| formula | system | method | remark | result |
|---|---|---|---|---|
| gas-phase dissociative electron attachment e⁻ + RhCp(PF3) → RhCp + PF3⁻ | - | PBE0-D3(BJ)//ωB97X-D3(BJ) | not checked against measurements; a ground state's spin is unsure | thermodynamic threshold (T = 0 K) 2.13 eV |
| gas-phase dissociative ionization e⁻ + MoO(acac)2 → Mo(acac)2⁺ + O + 2 e⁻ | acac: acetylacetonato | r²SCAN-D4//ωB97X-D3(BJ) | not checked against measurements | thermodynamic threshold (T = 0 K) 11.71 eV |
| bilayer of WSSe (Se-W-S from the bottom) on MoSSe (Se-Mo-S from the bottom) in AbA BcB stacking | stacking order: bottom → top, anions: uppercase, in-plane lattices: strained to match | optB86b-vdW | not checked against measurements | absolute VBM position (referenced to the vacuum above) -5.935 eV; conduction band minimum relative to the top vacuum level -5.200 eV |
| reaction Mo(CH₂CHCHCH₂)* + O* → Mo(CH₂CHCCH₂)* + OH* on the Mo(110) surface | - | optB88-vdW//rev-vdW-DF2 | this method puts whole depositions too far uphill; a bond is so stretched that an adsorbate may be little more than its pieces | ΔrE for separately adsorbed species 0.98 eV |
| Fe adatom on freestanding h-BN (monolayer) with a four-atom pore, made by removing one N and its three neighbours, with each of the 6 rim atoms capped by a single H | - | r²SCAN+rVV10 | this method missed its lab check | binding energy at the most stable site, relative to the free atom (positive = bound) 0.55 eV; relative energy of the permeation transition state (reference: isolated atom) 0.19 eV; formation energy at the most stable site, referenced to bulk Fe 4.33 eV; relative energy of the pass-through transition state (zero: Fe atom in its bulk) 5.08 eV; energy relative to an adatom on the pristine sheet at its deepest site -0.16 eV; transition-state energy for passing through the sheet, relative to an adatom on the pristine sheet 0.59 eV |
| cleavage of the Ge–Ge bond in the Ge cluster model GeH(GeH₃)(OH)-GeH₃ by aqueous OH⁻ | microsolvated by 3 extra waters, 1 mol/L etchant, associative route | r²SCAN-D4/SMD//B3LYP-D4 | this method missed its lab check | complexation free energy at 25 °C (reactant complex minus separated reactants) 8.1 kJ mol⁻¹; G_rel of the Ge–O bond-forming, H-transfer transition state TS1 (25 °C, zero at separated reactants) 34.9 kJ mol⁻¹; G(first intermediate, adduct) − G(separated reactants) at 25 °C 31.7 kJ mol⁻¹; free energy of the second transition state (Ge–Ge bond breaking) with respect to the isolated reactants at 25 °C 67.8 kJ mol⁻¹; G_rel of intermediate 2 after bond scission and attachment of a new group to the center (25 °C, reference: separated reactants) 54.1 kJ mol⁻¹; TS3 free energy referenced to the free reactants (H transfer, 25 °C) 62.8 kJ mol⁻¹ |
| In-Zn-O in the amorphous phase (In:Zn at. ratio 2:1) | O atom (bonded to 4 In; 2.97 Å from the defect) at interstitial H (charge -1; as H on metal; nearest metals In at 1.8 Å, In at 2.1 Å, In at 2.7 Å, Zn at 3.1 Å and Zn at 3.4 Å) | r2SCAN meta-GGA | such values missed their lab check; a learned potential made the glass; usually not the lowest form at this charge | C_Q (e²qQ/h) of ¹⁷O -1.84 MHz; asymmetry parameter η of the electric field gradient tensor 0.79 |
| In-Zn-O in the amorphous phase (In:Zn at. ratio 1:2) | Zn atom (bonded to 3 O and 1 H; to 3 O without the defect; 1.82 Å from the defect) at interstitial H (charge -1; as H on metal; nearest metals Zn at 1.7 Å, Zn at 1.8 Å, In at 2.1 Å, Zn at 3.1 Å and Zn at 3.7 Å) | r2SCAN meta-GGA | not checked against measurements; a learned potential made the glass; usually not the lowest form at this charge; without the cell's charged background, about 0.2 eV higher per unit of positive charge; with the core hole its sign may differ | initial-state Zn 1s binding energy relative to the average for zinc in the defect-free film 0.39 eV; Zn 1s binding energy shift in the initial-state approximation, relative to the same atom without the defect -0.37 eV |
| the reaction CF2* → CF* + F* on Ru(0001) | - | RPBE//rev-vdW-DF2 | not checked against measurements | ΔrE for separately adsorbed species -1.23 eV |
| Si-N bond breaking in silicon nitride (modeled by the cluster Si(NHSiH₃)₂F-NHSiH₃) by an aqueous HF/HOAc etchant | associative mechanism, 3 additional explicit waters, preformed etchant complex at 1 mol/L | ωB97M-V/SMD//B3LYP-D4 | this method missed its lab check | relative Gibbs energy of the post-reaction complex (25 °C, separated reactants as zero) -36.3 kJ mol⁻¹ |
| In-Ga-O in the amorphous phase (In:Ga at. ratio 3:1) | O atom (bonded to 2 In and 2 Ga; 3.65 Å from the defect) at an O vacancy (charge 0; the missing O was bonded to 2 In and 1 Ga; nearest metals Ga at 1.6 Å, In at 2.0 Å, In at 2.2 Å, Ga at 3.0 Å and In at 3.5 Å) | HSE06 on r²SCAN geometries | such values missed their lab check; a learned potential made the glass | C_Q (e²qQ/h) of ¹⁷O 2.04 MHz |
| orthorhombic GeSe | Sb-on-Ge substitution | DD-RSH-CAM | - | dNN(Sb–Se) at q = +1 2.61 Å; off-center displacement of Sb (charge state +1) 0.04 Å; dNN(Sb–Se) at q = -1 2.62 Å; off-center displacement of Sb (charge state -1) 0.92 Å |